Simulation summary

| Formula | Space group | Functional | Calculated energy gap [eV] |
|---|---|---|---|
| LiCaBO3 | P-1 | M06-2X | 9.0 |